the reaction cyclo[C(C(CH2)(CH3))CHCHC(CH3)CHCH]* → cyclo[C(C(CH)(CH3))CHCHC(CH3)CHCH]* + H* on Ru(0001) by optB88-vdW//rev-vdW-DF2 (remark: the same calculation in rev-vdW-DF2 missed its lab check) → activation energy from the adsorbed reactant 0.50 eV, apparent activation energy relative to the gas-phase reactant -3.13 eV
the reaction acac* → CH3C(CH)O* + CH3CO* on Mo(110), acac: acetylacetonate by r²SCAN+rVV10//rev-vdW-DF2 (remark: the same calculation in rev-vdW-DF2 missed its lab check) → activation energy from the adsorbed reactant 0.45 eV
bond scission of adsorbed BHBr that gives BH* and Br* on tungsten (110) by RPBE//rev-vdW-DF2 → activation energy from the adsorbed reactant 0.32 eV
the reaction CH3C(CH)OH* → CH3C(CH)O* + H* on Ni/Si-terminated NiSi(111) by rev-vdW-DF2 (remark: this method missed its lab check) → activation energy from the adsorbed reactant 0.60 eV